DFT results

Q: What does PET-MAD-S 1.6 (machine-learned potential) give for a neutral silver antisite on the gold site (Ag_Au) in AuAg2 [I41/amd, tetragonal] (Ag-rich case, periodic cell with 24 atoms)?
A: The E_f is -0.05 eV.

Task: estimate the r2SCAN meta-GGA result for a neutral missing oxygen atom (Va_O) (site 1 of 2) in Mo2VO6 [P42/mnm, tetragonal] (36-atom cell, μi = μi(pure element)).
Answer: E_f 5.13 eV

Q: What does r²SCAN+D3(BJ) give for a neutral Pd-on-Cu antisite (next to 2 Cu and 10 Pd) in Pd13Cu3 [Amm2] (32-atom cell, Pd-rich)?
A: The E_f is 0.03 eV.

Task: estimate the vdW-DF2 result for a neutral missing selenium atom (v_Se) (site 2 of 3) in Cd2Hg2SSe3 [P3m1, trigonal] (32-atom cell, μi = μi(pure element)) (remark: doubtful: it includes the strain energy of another functional's geometry).
Answer: E_f 1.90 eV

Q: What does LAK give for a neutral rubidium-on-potassium antisite in Rb2KAg3Sb2 [R-3m] (32-atom cell, from the pure elements) (remark: doubtful: it includes the strain energy of another functional's geometry)?
A: The E_f is -0.12 eV.

Q: What does PET-MAD-S 1.6 (machine-learned potential) give for a neutral Pt vacancy (next to 2 Cu and 10 Pt) in Pt8Cu [I4/mmm] (27-atom cell, Pt-rich)?
A: The E_f is 0.77 eV.

Q: What does r2SCAN meta-GGA give for a neutral missing nitrogen atom (v_N) (site 1 of 4) in Zr3Nb5C4N4 [P1, triclinic] (32-atom cell, μi = μi(pure element))?
A: The E_f is 2.67 eV.

Task: estimate the DFT (PBEsol) result for a neutral V vacancy (12-fold site) in V [Pm-3n] (32-atom cell, from the pure elements).
Answer: E_f 2.57 eV

Task: estimate the rVV10 result for a neutral missing tantalum atom (v_Ta) (4-fold site) in Ta2W2S7Te [P1, triclinic] (24-atom cell, μi = μi(pure element)) (remark: doubtful: it relaxed to a cell whose proportions differ from the given one's by over 8%).
Answer: E_f 3.69 eV

Q: What does DFT (PBEsol) give for a neutral Sc-on-Ga antisite in Y2ScGaN4 [C2/m] (32-atom cell, from the pure elements)?
A: The E_f is -4.02 eV.

Task: estimate the SOGGA result for a neutral missing fluorine atom (v_F) (site 2 of 2) in SnI2O6F2 [P21, monoclinic] (44-atom cell, μi = μi(pure element)) (remark: doubtful: it includes the strain energy of another functional's geometry).
Answer: E_f 4.25 eV

Q: What does PET-OMAD-S (machine-learned potential) give for a neutral Au vacancy (next to 8 Au and 2 Cu) in SrAu11Cu [P-1] (26-atom cell, from the pure elements)?
A: The E_f is 0.84 eV.

Q: What does r2SCAN meta-GGA give for the neutral barium self-interstitial (Ba_i) in SrSi2-type BaSi2 (Si-rich case, periodic cell with 24 atoms)?
A: The E_f is 5.05 eV.

Task: estimate the DFT-LDA result for a neutral missing phosphorus atom (v_P) (site 1 of 6) in In3Al4P6As [Cm, monoclinic] (42-atom cell, μi = μi(pure element)) (remark: doubtful: it includes the strain energy of another functional's geometry).
Answer: E_f 3.37 eV

Q: What does MACE-MPA-0 (machine-learned potential) give for a neutral Ga vacancy (next to 4 Sb) in In5Ga2AsSb6 [Cm] (42-atom cell, from the pure elements)?
A: The E_f is 1.59 eV.

Task: estimate the HSE06 hybrid DFT result for a neutral Pt vacancy (site 1 of 3) in Sr2CaPt4Ga3 [P-4m2] (30-atom cell, from the pure elements) (remark: doubtful: it includes the strain energy of another functional's geometry).
Answer: E_f 1.66 eV